First-principles data

Task: estimate the rev-vdW-DF2 result for Rh(hfac)(CO)2 adsorbed on Rh(111) precovered with 2.5 I per nm² (1.57 nm² cell, hfac: hexafluoroacetylacetonate).
Answer: r_max(C–C), adsorbate-internal bonds 1.54 Å and d_max(C-F) within the adsorbate 1.36 Å

Q: What does rev-vdW-DF2 give for c-[CH(CH2CH3)CH2CH2CH2CH2] adsorbed on NiAl(100) with Al termination?
A: The r_max(C–C), adsorbate-internal bonds is 1.55 Å.